Compound  Symmetry  Theory  Computed insulating-spin bandgap [eV]
Cr$_3$O$_6$H  Cm  r²SCAN+U  3.82